DFT results

We ran HSE on Ge diffusing interstitially in zincblende BAs (doubly positive) (remark: In r2SCAN a form with the displaced host atom further from the guest, or the host further rearranged, lies up to 0.7 eV below the lowest compact form; this method missed its lab check) and found that its E$_{mig}$ for diffusion in three dimensions is 1.85 eV.

We ran RPA+ on r²SCAN's orbitals on Ni diffusing interstitially in bixbyite Sc$_2$O$_3$ (net charge 0) (remark: this method missed its lab check) and found that its E$_{mig}$ for diffusion in three dimensions is 0.76 eV.

We ran RPA+ on r²SCAN's orbitals on F diffusing interstitially in diamond-cubic Ge (singly negative) (remark: not checked against measurements) and found that its E$_{mig}$ for diffusion in three dimensions is 0.67 eV.

We ran r²SCAN on F migration by the vacancy mechanism in HfO2 (monoclinic, on O's site, paired with a vacancy of O, charge +3) (remark: The guest and the vacancy have formal charges of one sign, so they may repel, and be kept together only by the definition; this method missed its lab check) and found that its diffusion barrier in the (1 0 0) plane is 1.40 eV.

When migration of the Al vacancy in AlTa$_4$C$_3$ MAX phase (path: the easiest) is calculated with r²SCAN on a learned potential's paths, the E$_{mig}$ is 0.70 eV.

When Pt migration by the interstitial mechanism in InP (zinc-blende, charge 0) is calculated with RPA+ on HSE06's orbitals, the E$_{mig}$ for diffusion in three dimensions is 0.86 eV.

When B migration by the vacancy mechanism in SiC (3C, on C's site, paired with a vacancy of C, charge +1) is calculated with RPA+ on r²SCAN's orbitals (remark: this method missed its lab check), the E$_{mig}$ for diffusion in three dimensions is 5.55 eV.

We ran r²SCAN on H diffusing interstitially in tetragonal ZrO$_2$ (singly negative) and found that its barrier to long-range migration in three dimensions is 1.12 eV.

When Fe diffusing interstitially in zincblende AlAs (singly positive, unpaired electrons: 3) is calculated with HSE, the E$_{mig}$ for diffusion in three dimensions is 0.63 eV.

When Na diffusing interstitially in diamond-cubic Si (singly positive) is calculated with HSE, the E$_{mig}$ for diffusion in three dimensions is 1.18 eV.

We ran HSE on N migration by the vacancy mechanism in BeO (wurtzite, on O's site, paired with a vacancy of O, charge +1) (remark: this method missed its lab check) and found that its diffusion barrier in the (0 0 1) plane is 2.52 eV.

We ran RPA+ on r²SCAN's orbitals on Si migration by the vacancy mechanism in In2O3 (bixbyite, on In's site, paired with a vacancy of In, charge -2) (remark: this method missed its lab check) and found that its E$_{mig}$ for diffusion in three dimensions is 2.09 eV.

We ran HSE06 on a learned potential's paths on migration of the Sr vacancy in scheelite-type WSrO$_4$ (ion charge: 2, path: the easiest) and found that its E$_{mig}$ is 1.70 eV.

We ran CCSD(T) embedded in RPA+ on H diffusing interstitially in anatase TiO$_2$ (singly positive) (remark: this method missed its lab check) and found that its diffusion barrier in the (0 0 1) plane is 0.53 eV.

We ran HSE on Hf diffusing interstitially in diamond-cubic C (net charge 0) and found that its barrier to long-range migration in three dimensions is 3.25 eV.

When Al diffusing interstitially in hexagonal BN (singly positive) is calculated with HSE (remark: this method missed its lab check), the diffusion barrier in the (0 0 1) plane is 0.20 eV.

When S-vacancy-assisted migration of S-site O in bulk 2H-MoS$_2$ (net charge 0) is calculated with RPA+ on HSE06's orbitals (remark: At the highest saddle the closed shell isn't the lowest electronic state; If the spin changes on the way, to 2 unpaired electrons, the barrier in r2SCAN could be as low as 2.74 eV; If the spin changes on the way, to 2 unpaired electrons, the barrier in HSE06 could be as low as 2.54 eV; The program warned of gap_may_close; this method missed its lab check), the diffusion barrier in the (0 0 1) plane is 2.92 eV.

When Ar diffusing interstitially in θ-Al$_2$O$_3$ (net charge 0) is calculated with HSE, the migration barrier E$_m$ in the [0 1 0] direction is 0.36 eV.

We ran r²SCAN on Be diffusing interstitially in zincblende GaSb (doubly positive) (remark: r2SCAN's barrier changed by +0.40 eV from the smaller supercell to the larger, so it may not be converged in the cell's size) and found that its barrier to long-range migration in three dimensions is 0.36 eV.

We ran HSE06 on a learned potential's paths on migration of the Ag vacancy in AgTbBaTe$_3$ [Cmcm] (ion charge: 1, path: the easiest) and found that its E$_{mig}$ is 1.40 eV.

When migration of the S vacancy in 6H-ZnS [P6$_3$mc] (ion charge: -2, path: the easiest) is calculated with r²SCAN on a learned potential's paths, the E$_{mig}$ is 1.70 eV.

We ran r²SCAN on As diffusing interstitially in garnet Al$_5$Y$_3$O$_{12}$ (triply positive) and found that its migration barrier E$_m$ in the [1 1 1] direction is 0.83 eV and its E$_m$ (3D, upper bound) is 1.47 eV.

When He diffusing interstitially in zincblende ZnSe (net charge 0) is calculated with HSE, the barrier to long-range migration in three dimensions is 0.62 eV.

When H diffusing interstitially in bulk 2H-WS$_2$ (singly negative) is calculated with CCSD(T) embedded in RPA+ (remark: r2SCAN's barrier changed by -0.10 eV from the smaller supercell to the larger, so it may not be converged in the cell's size; The program warned of gap_may_close; this method missed its lab check), the diffusion barrier in the (0 0 1) plane is 0.45 eV.